Simulation summary

formula	case	method	result
tin-doped Hf0.5Zr0.5O2, monoclinic P21/c polymorph, 18.8% cation-site doping	stress-free, Hf13Zr13Sn6O64 SQS supercell, one configuration	r²SCAN+rVV10	average dynamical charge of Sn, Born (transverse) 4.51 e; average dynamical charge of Hf, Born (transverse) 5.15 e; average dynamical charge of Zr, Born (transverse) 5.23 e; average dynamical charge of O, Born (transverse) -2.53 e
tetragonal (P42/nmc) HfO2 doped with 6.25 at.% Sn (cation basis)	stress-free, Hf30Sn2O64 SQS supercell, one configuration	r²SCAN+rVV10	average dynamical charge of Sn, Born (transverse) 4.36 e; average dynamical charge of Hf, Born (transverse) 5.24 e; average dynamical charge of O, Born (transverse) -2.59 e
tin-doped Hf0.5Zr0.5O2, monoclinic P21/c polymorph, 6.25% cation-site doping	stress-free, Hf15Zr15Sn2O64 SQS supercell, one configuration	r²SCAN+rVV10	average dynamical charge of Sn, Born (transverse) 4.57 e; average dynamical charge of Hf, Born (transverse) 5.17 e; average dynamical charge of Zr, Born (transverse) 5.25 e; average dynamical charge of O, Born (transverse) -2.58 e
polar orthorhombic (Pca21) HfO2 with Sn on 18.8% of the cation sites	stress-free, Hf26Sn6O64 SQS supercell, one configuration	r²SCAN+rVV10	average dynamical charge of Sn, Born (transverse) 4.52 e; average dynamical charge of Hf, Born (transverse) 5.18 e; average dynamical charge of O, Born (transverse) -2.53 e
polar orthorhombic (Pca21) ZrO2 with Sn on 3.12% of the cation sites	stress-free, Zr31SnO64 SQS supercell, one configuration	r²SCAN+rVV10	average dynamical charge of Sn, Born (transverse) 4.62 e; average dynamical charge of Zr, Born (transverse) 5.37 e; average dynamical charge of O, Born (transverse) -2.67 e